Task: estimate the TASK result for ordered CdPbSe0.5Te1.5 (R3m) (remark: doubtful).
Answer: hole effective mass mh* harmonically averaged over directions 0.417 m0

Q: What does PET-OMat-S (machine-learned potential) give for NbIr (P2/m)?
A: The heat of formation is -0.50 eV/atom.

Task: estimate the HSE06 result for ordered Ga0.2Al0.8N (I4/m) (uniaxial strain ∥ [001]: +1%).
Answer: calculated direct gap Eg,dir 5.181 eV

Q: What does WC give for W3Fe5 (P4/mmm) (at a pressure of 1.5 GPa)?
A: The electronic DOS in a window of about ±0.2 eV centered on the Fermi energy is 0.785 states/eV per atom, the spin polarisation near the Fermi level is 6.66 % and the largest on-site spin moment is 2.011 μB.

Q: What does PBEsol give for Ag3Al (Pmm2) (remark: doubtful: the k-mesh, or the interpolation on it, may be too coarse)?
A: The electronic DOS in a window of about ±0.2 eV centered on the Fermi energy is 0.311 states/eV per atom.

Task: estimate the HSE06 result for Ta3Zn (Pm-3n).
Answer: B0 184 GPa

Task: estimate the r2SCAN+rVV10 result for GeZr2S3Se3 (P3m1) ((10-10) biaxial strain, ε = -1.5%) (remark: without LO-TO splitting).
Answer: highest optical phonon frequency at Γ 347 cm^-1

Task: estimate the MN12-SX result for NaN3 (C2/m).
Answer: calculated direct gap Eg,dir 5.875 eV

Q: What does MS2 give for Au2ZnSnSe3S (Cm) (remark: doubtful: the gap is so narrow that the bands may be crossed or inverted)?
A: The calculated E_gap is 0.08 eV.

Task: estimate the MACE-MPA-0 (machine-learned potential) result for Ba2ZnAu (P3m1).
Answer: Hill shear modulus 6.43 GPa, VRH-averaged elastic modulus E 16.72 GPa, single-crystal elastic constant C11 23.04 GPa, single-crystal elastic constant C12 9.15 GPa, single-crystal elastic constant C13 8.53 GPa and single-crystal elastic constant C33 27.90 GPa

Task: estimate the HSE12s result for MnInAl (P42/mmc) (remark: not the ground state).
Answer: magnetic moment per atom 1.26 μB/atom

Q: What does r2SCAN give for TiGeO4 (Cmmm) (-1.5% uniaxial strain along [001])?
A: The cell volume per atom is 9.9 A^3/atom.